DFT results

r2SCAN run on Cu7Ag (Fm-3m, #225), at T = 600 K finished: ω at 50% κ_ph accumulation = 85 1/cm, ω at 90% κ_ph accumulation = 160 1/cm
r2SCAN+U and HSE06 run on Ba2Mo3O10 (C2/m, #12) finished: highest polar LO phonon frequency = 868 1/cm
r2SCAN+rVV10 run on r-boron monosulfide, at T = 300 K finished: wavenumber below which modes carry 50% of the heat in a polycrystal with 100 nm grains = 204 1/cm, wavenumber below which modes carry 90% of the heat in a polycrystal with 100 nm grains = 332 1/cm
r2SCAN and r2SCAN+rVV10 run on BaCa2Sb2 (P-3m1, #164) finished: highest polar LO phonon frequency = 206 1/cm
r2SCAN run on CsGdMo2O8 (P2/c, #13), at T = 300 K finished: third-order force as a percentage of the second-order force for classical thermal displacements = 14, 4ph percentage of the scattering rate of heat-carrying modes = 12, coherence contribution to lattice thermal conductivity in percent = 27
r2SCAN run on Mg5Si2O8F2 (P21/c) finished: dimensionless Fröhlich coupling strength for electrons = 2.10, polaronic binding energy of a conduction electron = 175 meV, polaronic electron mass = 0.67 m_e, Fröhlich polaron coupling constant for holes = 7.05, mean longitudinal optical phonon energy = 81 meV
r2SCAN run on BaH2TeO2F4 (Pmn21) finished: root-mean-square displacement of Ba along one axis at 0 K = 0.041 angstrom, root-mean-square displacement of H along one axis at 0 K = 0.139 angstrom, root-mean-square displacement of Te along one axis at 0 K = 0.038 angstrom, root-mean-square displacement of O along one axis at 0 K = 0.064 angstrom, root-mean-square displacement of F along one axis at 0 K = 0.073 angstrom
r2SCAN+rVV10 and HSE06 run on Mg4MnTe4Se (I-4, #82) finished: highest polar LO phonon frequency = 299 1/cm